At the PBEsol level, structurally amorphous Ta₂N (rapidly cooled from the liquid state) (remark: a learned potential made the glass) shows a density of 15.0 g/cm³ and a volume change from the P-3m1 crystal with as many atoms (uncertain by 0.5 points or more) of 5.1 %.

At the PBEsol level, a random distribution of Ge on the Si sublattice of CoSi₂ [Fm3̄m] (5.8 defects per 100 lattice sites, i.e. 9% of the Si sublattice) shows a density of 5.37 g/cm³ and a volume change from the perfect crystal with as many sites (uncertain by 0.5 points or more) of 1.2 %.

At the r²SCAN+rVV10 level, polar orthorhombic (Pca21) ZrO2 with Zn on 3.12% of the cation sites and W on 3.12% of the cation sites (stress-free, one quasi-random Zr30ZnWO64 cell) shows a density of 6.162 g/cm³ and an effective polar phonon frequency of 299 cm-1.

According to r²SCAN+rVV10, the P21/c monoclinic phase of Hf₀.₅Zr₀.₅O₂ with Al dopants at 6.25% of cation sites and charge-neutralizing O vacancies at 1.56% of sites (in-plane lattice fixed to the polar phase's (001) plane at +1% biaxial strain, most stable orientation of this phase, one Hf₁₅Zr₁₅Al₂O₆₃ special quasirandom structure) has a density of 7.768 g/cm³ and an effective polar phonon frequency of 353 cm-1.

At the r²SCAN+rVV10 level, the polar Pca2₁ phase of Hf₀.₅Zr₀.₅O₂ with 18.8 cat.% Sc and compensating vacancies on 4.69% of O sites (fully relaxed, single Hf₁₃Zr₁₃Sc₆O₆₁ SQS) (remark: the polar phase is strongly distorted; a more distorted form of the stress-free polar phase is lower) shows a density of 7.428 g/cm³ and an effective polar phonon frequency of 260 cm-1.

At the r²SCAN+rVV10 level, the polar Pca2₁ phase of Hf₀.₅Zr₀.₅O₂ with 6.25 cat.% Y and compensating vacancies on 1.56% of O sites ((001) growth plane, +3% biaxial strain, disorder represented by a single quasi-random Hf₁₅Zr₁₅Y₂O₆₃ supercell) shows a density of 7.683 g/cm³ and an effective polar phonon frequency of 269 cm-1.

At the r²SCAN+rVV10 level, polar orthorhombic (Pca21) HfO₂ with Ca on 6.25% of the cation sites and Mo on 6.25% of the cation sites (fully relaxed, single Hf₂₈Ca₂Mo₂O₆₄ SQS) shows a density of 9.812 g/cm³ and an effective polar phonon frequency of 295 cm-1.

According to r²SCAN+rVV10, P21/c Hf₀.₅Zr₀.₅O₂ with 12.5% of the cations replaced by Ga and 12.5% by Ta (fully relaxed, single Hf₁₂Zr₁₂Ga₄Ta₄O₆₄ SQS) has a density of 8.059 g/cm³ and an effective polar phonon frequency of 336 cm-1.

According to r²SCAN+rVV10, o-ZrO₂ (Pca2₁, polar) with 4.69% of O sites vacant and uncompensated (no applied stress or strain, modeled with a Zr₃₂O₆₁ cell) has a density of 5.998 g/cm³ and an effective polar phonon frequency of 315 cm-1.

At the PBEsol level, randomly placed Ni vacancies in NiAl [Pm-3m] (11.8 per 100 lattice sites, or 24% of the Ni sites) shows a density of 5.25 g/cm³ and a volume change from the perfect crystal with as many sites (uncertain by 0.5 points or more) of -2.6 %.

According to r²SCAN+rVV10, the polar Pca2₁ phase of ZrO₂ with 3.12 cat.% Mg and compensating vacancies on 1.56% of O sites (fully relaxed, single Zr₃₁MgO₆₃ SQS) has a density of 5.911 g/cm³ and an effective polar phonon frequency of 303 cm-1.

At the r²SCAN+rVV10 level, monoclinic (P21/c) HfO2 with Sr on 9.38% of the cation sites and compensating vacancies on 4.69% of the O sites (stress-free, one quasi-random Hf29Sr3O61 cell) shows a density of 9.460 g/cm³ and an effective polar phonon frequency of 328 cm-1.

According to r²SCAN+rVV10, wurtzite-type Al₀.₇₅Sc₀.₂₅N doped with silicon on 4.17% of the cation sites and carbon on 4.17% of the anion sites (fully relaxed, single Al₃₄Sc₁₂Si₂C₂N₄₆ SQS) has a density of 3.366 g/cm³, an effective polar phonon frequency (perpendicular to c) of 628 cm-1 and an effective polar phonon frequency (along c) of 513 cm-1.

At the r²SCAN+rVV10 level, glassy Nb₂O₅ (remark: a learned potential made the glass) shows a density of 4.68 g/cm³.

According to rev-vdW-DF2, solid Al2(C7H8NO)2(Me)4 (C7H8NO has SMILES CC([O-])c1ccccn1) (molecular crystal, sp. gr. P2/c, Z(primitive) = 2, assumed isotypic with the Ga analogue) has a density of 1.248 g/cm³ and a lattice constant along the unique axis of 8.436 Å.

According to r²SCAN+rVV10, tetragonal P42/nmc Hf₀.₅Zr₀.₅O₂ with Ho substituting 6.25% of the cation sites and charge-compensating vacancies on 1.56% of the O sites (fully relaxed, single Hf₁₅Zr₁₅Ho₂O₆₃ SQS) has a density of 8.367 g/cm³ and an effective polar phonon frequency of 201 cm-1.

At the r²SCAN+rVV10 level, tetragonal (P42/nmc) Hf0.5Zr0.5O2 with La on 3.12% of the cation sites and Ta on 3.12% of the cation sites (stress-free, one quasi-random Hf15Zr15LaTaO64 cell) shows a density of 8.312 g/cm³ and an effective polar phonon frequency of 169 cm-1.

According to PBEsol, a random distribution of interstitial carbon in AlRh [Pm3̄m] (6.1 defects per 100 lattice sites) (remark: a cell changed shape, which a film might not allow) has a density of 7.92 g/cm³ and a volume change from the perfect crystal with as many sites (uncertain by 0.5 points or more) of 5.1 %.

At the r²SCAN+rVV10 level, the P21/c monoclinic phase of HfO₂ with Sc dopants at 6.25% of cation sites and charge-neutralizing O vacancies at 1.56% of sites (in-plane lattice fixed to the polar phase's (111) plane at -3% biaxial strain, most stable orientation of this phase, one Hf₃₀Sc₂O₆₃ special quasirandom structure) (remark: the monoclinic phase is strongly distorted) shows a density of 9.927 g/cm³ and an effective polar phonon frequency of 321 cm-1.

At the r²SCAN+rVV10 level, tetragonal P42/nmc Hf₀.₅Zr₀.₅O₂ with Be substituting 9.38% of the cation sites and charge-compensating vacancies on 4.69% of the O sites (fully relaxed, single Zr₁₅Hf₁₄Be₃O₆₁ SQS) (remark: the tetragonal cell is distorted, and is tetragonal only on average) shows a density of 7.684 g/cm³ and an effective polar phonon frequency of 253 cm-1.

According to r²SCAN+rVV10, tetragonal P42/nmc Hf₀.₅Zr₀.₅O₂ with Gd substituting 6.25% of the cation sites and charge-compensating vacancies on 1.56% of the O sites (in-plane lattice fixed to the polar phase's (111) plane at 0% biaxial strain, most stable orientation of this phase, one Hf₁₅Zr₁₅Gd₂O₆₃ special quasirandom structure) (remark: the tetragonal cell is distorted, and is tetragonal only on average) has a density of 8.255 g/cm³ and an effective polar phonon frequency of 233 cm-1.

According to PBEsol, structurally amorphous CaSi (rapidly cooled from the liquid state) (remark: a learned potential made the glass) has a density of 2.30 g/cm³ and a volume change from the Cmcm crystal with as many atoms (uncertain by 0.5 points or more) of 6.8 %.

According to r²SCAN+rVV10, the P21/c monoclinic phase of Hf₀.₅Zr₀.₅O₂ with Be dopants at 3.12% of cation sites and charge-neutralizing O vacancies at 1.56% of sites (in-plane lattice fixed to the polar phase's (001) plane at -2% biaxial strain, most stable orientation of this phase, one Zr₁₆Hf₁₅BeO₆₃ special quasirandom structure) has a density of 7.973 g/cm³ and an effective polar phonon frequency of 365 cm-1.

According to r²SCAN+rVV10, tetragonal P42/nmc Hf₀.₅Zr₀.₅O₂ with Co substituting 9.38% of the cation sites and charge-compensating vacancies on 4.69% of the O sites (fully relaxed, single Zr₁₅Hf₁₄Co₃O₆₁ SQS) (remark: the tetragonal cell is distorted, and is tetragonal only on average) has a density of 7.896 g/cm³ and an effective polar phonon frequency of 248 cm-1.

At the r²SCAN+rVV10 level, polar orthorhombic (Pca21) HfO2 with Ti on 6.25% of the cation sites ((001) film at +2% biaxial strain, one quasi-random Hf30Ti2O64 cell) shows a density of 9.931 g/cm³ and an effective polar phonon frequency of 279 cm-1.

According to PBEsol, a random distribution of Si on the Ni sublattice of NiSi₂ [Fm3̄m] (5.8 defects per 100 lattice sites, i.e. 17% of the Ni sublattice) (remark: a cell changed shape, which a film might not allow) has a density of 4.46 g/cm³ and a volume change from the perfect crystal with as many sites (uncertain by 0.5 points or more) of 4.1 %.

According to rev-vdW-DF2, solid In(C17H30N3)(Me)2 (C17H30N3 has SMILES C1CCC(N=C([N-]C2CCCCC2)N2CCCC2)CC1) (molecular crystal, space group Pbcn, 4 formula units per primitive cell, hypothetical packing copied from the Al analogue) (remark: the real compound may be bridged, and far less volatile) has a density of 1.461 g/cm³, a shortest lattice constant of 9.889 Å, a middle lattice constant of 10.403 Å and a longest lattice constant of 18.616 Å.

According to r²SCAN+rVV10, P21/c-phase HfO₂ doped with vanadium (12.5% of cation sites), charge-balanced by cation vacancies (3.12% of cation sites) (fully relaxed, single Hf₂₇V₄O₆₄ SQS) has a density of 9.229 g/cm³ and an effective polar phonon frequency of 336 cm-1.

At the r²SCAN+rVV10 level, wurtzite GaN with Sr on 4.17% of the cation sites and Ti on 4.17% of the cation sites (stress-free, one quasi-random Ga44Sr2Ti2N48 cell) shows a density of 5.954 g/cm³, an effective polar phonon frequency (perpendicular to c) of 537 cm-1 and an effective polar phonon frequency (along c) of 509 cm-1.

According to r²SCAN+rVV10, P42/nmc tetragonal Hf₀.₅Zr₀.₅O₂ containing 12.5% cerium on the metal sites (in-plane lattice fixed to the polar phase's (001) plane at 0% biaxial strain, most stable orientation of this phase, one Hf₁₄Zr₁₄Ce₄O₆₄ special quasirandom structure) has a density of 8.088 g/cm³ and an effective polar phonon frequency of 164 cm-1.

At the r²SCAN+rVV10 level, wurtzite ZnO with Na on 4.17% of the cation sites and Y on 4.17% of the cation sites (stress-free, one quasi-random Zn44Na2Y2O48 cell) shows a density of 5.573 g/cm³, an effective polar phonon frequency (perpendicular to c) of 397 cm-1 and an effective polar phonon frequency (along c) of 354 cm-1.

At the PBEsol level, a random distribution of Al on the Mo sublattice of Al₈Mo₃ [C2/m] (6.1 defects per 100 lattice sites, i.e. 22% of the Mo sublattice) shows a density of 4.57 g/cm³ and a volume change from the perfect crystal with as many sites (uncertain by 0.5 points or more) of 2.0 %.